Computed values

Calculations on gaseous GaCl3(NHMe2) with PBE0-D3(BJ) yield a Ga-Cl distance (centre to ligand) of 2.151 Å, a Ga-N distance (centre to ligand) of 2.049 Å, an intrinsic atomic orbital charge on the central Ga of 0.77 e and a Bader charge on the central Ga of 1.66 e.
Calculations on gaseous GaCl2(OCH2CF3)⁻ (doublet, anion of: dichloro(2,2,2-trifluoroethoxo)gallium) with ωB97X-D3(BJ) yield a Ga-Cl distance (center to ligand) of 2.262 Å, a Ga-O distance of 1.864 Å, a Cl-Ga-Cl angle of 106 degrees and a Cl-Ga-O angle of 105 degrees.
Calculations on gaseous GaCl2(NMe2)⁻ (doublet, anion of: dichloro(dimethylamido)gallium) with ωB97X-D3(BJ) yield a Ga-Cl distance (center to ligand) of 2.277 Å, a Ga-N distance of 1.905 Å, a Cl-Ga-Cl angle of 109 degrees and a Cl-Ga-N angle of 105 degrees.
With PBE0-D3(BJ), we obtain for gaseous GaCl2(NEt2) a Ga-Cl distance (centre to ligand) of 2.120 Å, a Ga-N distance (centre to ligand) of 1.786 Å, an intrinsic atomic orbital charge on the central Ga of 0.84 e and a Bader charge on the central Ga of 1.61 e.
Calculations on gaseous GaCl(OH2)⁺ (doublet, cation of: aquachlorogallium) with ωB97X-D3(BJ) yield a Ga-Cl distance of 2.096 Å, a Ga-O distance of 2.024 Å and a Cl-Ga-O angle of 103 degrees.
With ωB97X-D3(BJ), we obtain for gaseous GaCl2(NC4H8)⁻ (doublet, anion of: dichloro(pyrrolidino)gallium) a Ga-Cl distance (center to ligand) of 2.273 Å, a Ga-N distance of 1.898 Å, a Cl-Ga-Cl angle of 109 degrees and a Cl-Ga-N angle of 105 degrees.
Calculations on gaseous GaCl2(OH2)⁺ (singlet, cation of: aquadichlorogallium) with ωB97X-D3(BJ) yield a Ga-Cl distance (center to ligand) of 2.055 Å, a Ga-O distance of 1.963 Å, a Cl-Ga-Cl angle of 149 degrees and a Cl-Ga-O angle of 106 degrees.
With ωB97X-D3(BJ), we obtain for gaseous GaCl3(PMe3) (name: trichloro(trimethylphosphine)gallium) a Ga-Cl distance (center to ligand) of 2.168 Å, a Ga-P distance of 2.359 Å, a Cl-Ga-Cl angle of 115 degrees and a Cl-Ga-P angle of 103 degrees.
With ωB97X-D3(BJ), we obtain for gaseous GaCl2(AsH3) (name: (arsine)dichlorogallium) a Ga-Cl distance (center to ligand) of 2.191 Å, a Ga-As distance of 2.614 Å, a As-Ga-Cl angle of 94 degrees and a Cl-Ga-Cl angle of 114 degrees.
With ωB97X-D3(BJ), we obtain for gaseous GaCl (name: gallium monochloride) a Ga-Cl distance of 2.207 Å.
With ωB97X-D3(BJ), we obtain for gaseous GaCl(PH3) (name: chloro(phosphine)gallium) a Ga-Cl distance of 2.253 Å, a Ga-P distance of 3.088 Å and a Cl-Ga-P angle of 75 degrees.
Calculations on gaseous GaCl2 with PBE0-D3(BJ) yield a Ga-Cl distance (centre to ligand) of 2.154 Å, an intrinsic atomic orbital charge on the central Ga of 0.58 e and a Bader charge on the central Ga of 1.10 e.
With ωB97X-D3(BJ), we obtain for gaseous GaCl2(dmp) (name: dichloro(3-dimethylaminopropyl)gallium) a Ga-Cl distance (center to ligand) of 2.173 Å, a Ga-C distance (center to ligand) of 1.972 Å, a Ga-N distance of 2.102 Å, a smallest C-Ga-Cl angle of 117 degrees, a largest C-Ga-Cl angle of 124 degrees and a C-Ga-N angle of 91 degrees.
Calculations on the gas-phase ligand exchange Ga(CH3)3 + BCl3 → Ga(CH3)2Cl + BCl2CH3 with ωB97X-D3(BJ) yield a Ga-Cl distance (new bond in the first product) of 2.17 Å, a Ga-Cl Mayer bond order (new bond in the first product) of 1.04, a Hirshfeld charge on the Ga in the first product of 0.53 e, a B-C distance (new bond in the second product) of 1.56 Å, a B-C Mayer bond order (new bond in the second product) of 1.21 and a Hirshfeld charge on the B in the second product of 0.18 e.
With ωB97X-D3(BJ), we obtain for gaseous GaCl2(OH2) (name: aquadichlorogallium) a Ga-Cl distance (center to ligand) of 2.193 Å, a Ga-O distance of 2.172 Å, a Cl-Ga-Cl angle of 115 degrees and a Cl-Ga-O angle of 91 degrees.
Calculations on Ga(CH3)3 + SiH2Cl2 → Ga(CH3)2Cl + SiH2ClCH3 (gas-phase ligand exchange) with ωB97X-D3(BJ) yield a Ga-Cl distance (new bond in the first product) of 2.17 Å, a Ga-Cl Mayer bond order (new bond in the first product) of 1.04, a Hirshfeld charge on the Ga in the first product of 0.53 e, a Si-C distance (new bond in the second product) of 1.86 Å, a Si-C Mayer bond order (new bond in the second product) of 1.13 and a Hirshfeld charge on the Si in the second product of 0.35 e.